Calculated properties

Crystal & Space group & Method & Relative energy of the ZrBeSi-type structure [meV/atom] \\
\hline
half-Heusler NbRhSn & - & DFT (r2SCAN) & 178 \\
FeTiTe & F-43m & DFT (r2SCAN) & 340 \\
half-Heusler ScPtSb & F-43m & DFT (r2SCAN) & 369 \\
half-Heusler CePtBi & - & DFT (r2SCAN) & 139 \\
LaNiSb & F-43m & DFT (r2SCAN) & -33 \\
half-Heusler LiCdP & - & DFT (r2SCAN) & 208 \\
CoScTe & F-43m & DFT (r2SCAN) & 279 \\
LiZnSb & F-43m & DFT (r2SCAN) & 99 \\
half-Heusler ScNiSb & - & DFT (r2SCAN) & 256 \\